At the ωB97X-D3(BJ) level, the reactant complex of the gas-phase ligand exchange MoH2Cp2 + AlCl3 → MoHCp2Cl + AlHCl2 (singlet) shows an entropy at 298 K and 1 bar relative to the separated reactants of -168.7 J/(mol K), a Mo-Al distance (additional bond between the two reactants) of 2.76 Å, a Mo-Al Mayer bond order (additional bond between the two reactants) of 0.47, a H-Al distance (additional bond between the two reactants) of 2.01 Å, a H-Al Mayer bond order (additional bond between the two reactants) of 0.19 and a total Hirshfeld charge on the first reactant's atoms of 0.51 e. At the harmonic transition-state theory on r2SCAN+rVV10//rev-vdW-DF2 level, the reaction CH2CH* → CH2* + CH* on Si/Ti-terminated C54-TiSi2(131) (axes a < b < c) (remark: the same calculation in rev-vdW-DF2 missed its lab check on barriers) shows a log10 of the forward rate constant in s⁻¹ (200 °C) of -0.5, a log10 of the forward rate constant in s⁻¹ (300 °C) of 1.9, a log10 of the forward rate constant in s⁻¹ (400 °C) of 3.6 and a log10 of the backward rate constant in s⁻¹ (300 °C, per site at unit coverages) of -0.8.